triclinic Pu2Te4O11Cl2 (P-1, #2) by r2SCAN → electron effective mass 40.00 m0
orthorhombic TlCrCl3 (Pnma, #62) by r2SCAN+U+rVV10 → electron effective mass 1.60 m0
trigonal Rb3CaMn2F9 (P-3m1, #164) by r2SCAN+U → electron effective mass 0.51 m0
triclinic C7H10N2O2 (P-1, #2) by r2SCAN+rVV10 → electron effective mass 20.00 m0
monoclinic C3H3BrN2 (P21/c, #14) by r2SCAN+rVV10 → electron effective mass 3.40 m0
RbInVCl6 (P-31c) by r2SCAN+U+rVV10 → electron effective mass 1.20 m0
monoclinic K3AsO3Se (P21/m, #11) by r2SCAN → electron effective mass 0.48 m0
orthorhombic WSF4 (Pca21, #29) by r2SCAN+U+rVV10 → electron effective mass 14.00 m0
orthorhombic cesium triiodide (Pnma, #62) by r2SCAN+rVV10 → electron effective mass 3.00 m0
YAgSnS3 (Pnma) by r2SCAN → electron effective mass 0.76 m0
cubic TlAg3HfS4 (P-43m, #215) by r2SCAN+rVV10 → electron effective mass 0.64 m0
monoclinic BaH4I2O10·2H2O (C2/c, #15) by r2SCAN → electron effective mass 0.76 m0